Simulation summary

crystal & case & theory & remark & Bader charge of C (ground state) [e] & Bader charge of C (with the core hole, counting its charge) [e] & adsorbate's gain of Bader electrons with the core hole (which overstates the charge transfer) \\
\hline
Si(100)-(2×1), with one OH and one H on each dimer, and every OH on the same side of the row & C atom (in a molecule with no bond to the surface; bonded to 3 H and C) of intact adsorbed EtCOOH, coverage 0.85 per nm² & r2SCAN on r2SCAN+rVV10 geometries & the surface is metastable, as it has a lower form; at best metastable, as a reacted form is lower & 0.06 & -1.09 & 0.06 \\